Task: estimate the r2SCAN+rVV10 result for an adsorbed antimony cluster of 3 atoms on single-layer MoSe2 (most favorable lying-down configuration).
Answer: minimum Sb–Sb distance within the cluster 2.71 angstrom, nearest-neighbour distance to surface Se 3.35 angstrom, Bader net charge on the supported cluster (positive = electron-deficient) 0.13 e, net Hirshfeld spin moment of the cluster 0.9 Bohr magnetons and adhesion energy relative to the free cluster frozen in its supported geometry (positive = bound) 0.66 eV

Q: What does r2SCAN+rVV10 give for Sb_3 on clean NiAl(110) (minimum-energy piled-up or vertical arrangement)?
A: The minimum Sb–Sb distance within the cluster is 2.76 angstrom, the nearest-neighbour distance to surface Ni is 2.57 angstrom, the Bader net charge on the supported cluster (positive = electron-deficient) is -0.54 e, the net Hirshfeld spin moment of the cluster is 0.0 Bohr magnetons and the adhesion energy relative to the free cluster frozen in its supported geometry (positive = bound) is 5.51 eV.

Task: estimate the r2SCAN+rVV10 result for Sb_3 on clean GaAs(110) (minimum-energy piled-up or vertical arrangement).
Answer: minimum Sb–Sb distance within the cluster 2.72 angstrom, nearest-neighbour distance to surface As 2.59 angstrom, Bader net charge on the supported cluster (positive = electron-deficient) 0.07 e, net Hirshfeld spin moment of the cluster 0.8 Bohr magnetons and adhesion energy relative to the free cluster frozen in its supported geometry (positive = bound) 2.86 eV

Q: What does r2SCAN+rVV10 give for a 5-atom Sb nanocluster on the (101) face of α-cristobalite SiO2 carrying 2.4 Me3SiO groups/nm² and 2.4 OH groups/nm² (most favorable lying-down configuration) (remark: may include a change of the surface itself; the flat form isn't level)?
A: The minimum Sb–Sb distance within the cluster is 2.66 angstrom, the nearest-neighbour distance to surface H is 3.09 angstrom, the Bader net charge on the supported cluster (positive = electron-deficient) is 0.06 e, the net Hirshfeld spin moment of the cluster is 0.9 Bohr magnetons and the adhesion energy relative to the free cluster frozen in its supported geometry (positive = bound) is 0.31 eV.

Q: What does r2SCAN+rVV10 give for Sb_5 on the Ru(0001) surface with θ_H = 1 ML in fcc hollows (most favorable lying-down configuration)?
A: The minimum Sb–Sb distance within the cluster is 3.13 angstrom, the nearest-neighbour distance to surface Ru is 2.59 angstrom, the Bader net charge on the supported cluster (positive = electron-deficient) is 1.40 e, the net Hirshfeld spin moment of the cluster is 0.0 Bohr magnetons and the adhesion energy relative to the free cluster frozen in its supported geometry (positive = bound) is 9.62 eV.

Q: What does r2SCAN+rVV10 give for a 2-atom Sb cluster on β-Si3N4(10-10) with 4.5 NH2 and 4.5 NH per nm² (lowest flat-lying form) (remark: may include a change of the surface itself)?
A: The minimum Sb–Sb distance within the cluster is 2.54 angstrom, the nearest-neighbour distance to surface N is 2.44 angstrom, the Bader net charge on the supported cluster (positive = electron-deficient) is -0.07 e, the net Hirshfeld spin moment of the cluster is 0.0 Bohr magnetons and the adhesion energy relative to the free cluster frozen in its supported geometry (positive = bound) is 0.82 eV.